Calculated properties

## cubic Si (#227), substitutional Ga on the Si site at the core of a vacancy-type Frank partial, Burgers vector 1/3⟨111⟩, line along ⟨110⟩, fault plane (111), core structure: 5/7 ring, with every atom fourfold, one defect per 15.4 Å of line
DFT-r2SCAN results
Ga nearest-neighbour distance at the dislocation core (q = -1): 2.42 Å
Loewdin partial charge of the gallium atom at the dislocation core, for overall defect charge -1: -0.22 e
distance r from the core center, most stable site, charge state -1: 3.7 Å
excess Voronoi volume of its most stable site in the clean dislocation core, for charge state -1: 9.8 %

## cubic W (#229), substitutional Ga on the W site at the 1/2⟨111⟩ 71° mixed dislocation, Burgers vector 1/2⟨111⟩, line along ⟨111⟩, glide plane (110), one defect per 8.2 Å of line
DFT-PBEsol results
d$_{NN}$(Ga) in the bulk: 2.75 Å
Löwdin partial charge of Ga in bulk material: -0.79 e

## cubic GaAs (#216), substitutional Ga on the As site at the As core of the undissociated 60° dislocation, Burgers vector 1/2⟨110⟩, line along ⟨110⟩, glide plane (111), core structure: glide set, with a 5/7 ring and a single period, one defect per 16.0 Å of line
DFT-r2SCAN results
Ga nearest-neighbour distance at the dislocation core (q = 0): 2.37 Å
Loewdin partial charge of the gallium atom at the dislocation core, for overall defect charge 0: -0.05 e
distance r from the core center, most stable site, charge state 0: 0.8 Å
excess Voronoi volume of its most stable site in the clean dislocation core, for charge state 0: 8.7 %

## Mo (Im-3m), Ga on Mo's site at the 1/2⟨111⟩ 71° mixed dislocation, Burgers vector 1/2⟨111⟩, line along ⟨111⟩, glide plane (110), one defect per 8.1 Å of line
DFT-PBEsol results
d$_{NN}$(Ga) in the bulk: 2.74 Å
Löwdin partial charge of Ga in bulk material: -0.84 e